With derived from diffusion Monte Carlo on cohesion (with LDA's fixed nodes, against r²SCAN), we obtain for BaMg2Sb2 (P-3m1, trigonal) a lowering of the cohesive energy by diffusion Monte Carlo of 0.09 eV per atom.

Calculations on SbSeI (P3m1) with derived from diffusion Monte Carlo on cohesion (with LDA's fixed nodes, against r²SCAN+rVV10) yield a lowering of the cohesive energy by diffusion Monte Carlo of 0.23 eV per atom.

Calculations on BeSe (P63/mmc) with derived from diffusion Monte Carlo on cohesion (with LDA's fixed nodes, against r²SCAN) yield a lowering of the cohesive energy by diffusion Monte Carlo of 0.17 eV per atom.